Simulation summary

| formula | system | method | remark | result |
|---|---|---|---|---|
| amorphous In-Ga-Zn oxide (In:Ga:Zn = 10:1:1) | In atom (bonded to 6 O; 3.81 Å from the defect) at interstitial H (charge -1; as H on metal; nearest metals Zn at 1.8 Å, In at 1.9 Å, In at 2.9 Å, In at 3.3 Å and In at 3.4 Å) | HSE06 on r2SCAN geometries | such values missed their lab check, which had only other elements; a learned potential made the glass; the structure isn't a minimum in HSE06; usually not the lowest form at this charge | QCC C_Q for In-115 241 MHz |
| amorphous phase of In-Ga-Zn-O with 3:2:1 cation stoichiometry | In atom (bonded to 6 O at 2.12 to 2.49 Å) (the lower in coupling of 2 such), defect-free quenched configuration #3 | r2SCAN with semicore states | such values missed their lab check, which had only other elements; a learned potential made the glass | QCC C_Q for In-115 -270 MHz |
| amorphous In-Ga oxide (In:Ga = 2:1) | In atom (bonded to 6 O at 2.10 to 2.35 Å), defect-free, quenched sample 7 | r2SCAN with semicore states | such values missed their lab check, which had only other elements; a learned potential made the glass | QCC C_Q for In-115 -239 MHz |
| amorphous indium-zinc oxide (5:1 In:Zn) | In atom (bonded to 5 O; 2.43 Å from the defect) at an O vacancy with one H 3.7 Å away (charge -1; as H on metal; the missing O was bonded to 3 In; the metals nearest to the vacant site are In at 1.9 Å, In at 2.0 Å, In at 2.4 Å, In at 2.7 Å and Zn at 4.0 Å) | r²SCAN | such values missed their lab check, which had only other elements; a learned potential made the glass; the structure isn't a minimum in HSE06; it may ionize in a larger cell; metals trap two of the electrons, and in HSE06 such forms are almost never as stable as charge +1 | QCC C_Q for In-115 259 MHz; ηQ 0.42 |